optB86b-vdW on r2SCAN geometries gives Zn dissolved in cubic NiSi₂ (Fm3̄m) (chemical potentials bounded by the elemental phases or spontaneous vacancy formation, competing compounds not considered) (remark: the same calculation in r2SCAN missed its lab check; this route is in doubt) an equilibrium activation energy of diffusion by Si vacancies, from its most stable site (Ni-rich) of 1.46 eV and an equilibrium activation energy of diffusion by Si vacancies, from its most stable site (Si-rich) of 1.95 eV.
r2SCAN+rVV10 gives the reaction Si-Si + CH3OH → Si-OCH3 + H-Si of one molecule with one Si-Si bond in a-Si:H supercell of composition H₁₂Si₁₀₈ (hydrogen atomic fraction 10%) (at one 2.45 Å bond picked for a low transition state, with the attacked Si bonded to 1 H and 3 Si, and the leaving Si to 4 Si at angles of 109°, 119° and 122° to the bond, at the transition state) (remark: a learned potential made the glass) a Bader charge of the attacked Si of 0.78 e, a Bader charge of the leaving Si of 0.15 e, a Bader charge of the molecule's O of -1.33 e and a Bader charge of the transferred H of 0.46 e.
r2SCAN+rVV10 predicts that the etch step (*N)2SiF2 + H2O(g) → (*N)SiF2(OH) + *NH (H2O breaking the Si-N back bond; once the site has reacted with 1 HF) on β-Si3N4(10-10) with 4.5 NH2 and 4.5 NH per nm² (1.32 nm² cell) has a change in the cell's outward dipole (with the products adsorbed, from the surface before the step) of -0.01 e Å.
PBE0-D3(BJ)/SMD//B3LYP-D4 predicts that H₂O₂-mediated Ti–O bond scission in the TiO₂ model cluster Ti(OH)₂F-OTi(OH)₃ in water without cleavage of the etchant's O–O bond (extra explicit H2O: 3, etchant: 1 mol/L, path: alternative to lowest found, mechanism: metal binds incoming group first) (remark: this method missed its lab check; the metal has fewer neighbors than in many solids, so may react far more easily than its film; the metal may hold too few waters; ωB97M-V's barriers on metals are below measured ones; forms with a further bridge, which can be much lower, were left out) has a Gibbs energy barrier at 25 °C (largest rise from the reactants or any minimum reached first) of 52.6 kJ/mol.
transition-state theory on r2SCAN+rVV10 gives an isolated Al adatom on Ag(111) under 1.5% biaxial compressive strain (remark: not checked against measurements; only a scale, as the barrier is under 3 kT) a rate per path of hopping in the easiest direction (25 °C) of 2.2e+11 s⁻¹, a rate per path of hopping in the easiest direction (100 °C) of 3.6e+11 s⁻¹, a rate per path of hopping in the easiest direction (250 °C) of 6.2e+11 s⁻¹ and a rate per path of hopping in the easiest direction (400 °C) of 8.4e+11 s⁻¹.
r2SCAN on r2SCAN+rVV10 geometries predicts that one NO molecule in amorphous SiO₂ containing one OH for every six silicon atoms (simulated as Si₃₆O₇₅H₆) (most stable location in one simulation box, center-to-nearest-atom distance in undisturbed glass: 3.09 Å, shortest contact: N···H 2.79 Å) (remark: not checked against measurements; the glass is a bond-switching model; the search can miss sites where the gas takes an electron or reacts) has a solution energy (from the free gas, negative if bound) of -0.12 eV.
harmonic transition-state theory on optB88-vdW//rev-vdW-DF2 predicts that the reaction Ti(NH2)Cp2* + H* → Ti(NH2)(Cp)* + CpH* on N/Ti-terminated TiN(100) (remark: the same calculation in rev-vdW-DF2 missed its lab check on barriers; the saddle is only one stage's, and another may be higher; the barrier may be far too high, as the path may not begin at the reactant's lowest pose; DFT didn't follow the whole path) has a log10 of the forward rate constant in s⁻¹ (200 °C, per site at unit coverages) of 0.3, a log10 of the forward rate constant in s⁻¹ (300 °C, per site at unit coverages) of 2.4, a log10 of the forward rate constant in s⁻¹ (400 °C, per site at unit coverages) of 3.9 and a log10 of the backward rate constant in s⁻¹ (300 °C, per site at unit coverages) of 5.0.
r2SCAN ΔSCF gives an added C atom (bonded to 5 Mo at 1.96 to 2.50 Å; 0.3 Å outside the electrode's outer plane) at interstitial C (0.3 Å outside the electrode's outer plane) in a stack of amorphous SiO₂ film with Mo(110) top and bottom electrodes and 1.8 × 10¹⁴ cm⁻² of extra oxygen (remark: atoms' shifts narrowly missed their lab check; one small model of the interface; the stack has a lower, rebuilt form; the oxide's binding energies are probably too high) a core-level C 1s binding energy (from the Fermi level, calibrated to one measured line) of 282.76 eV.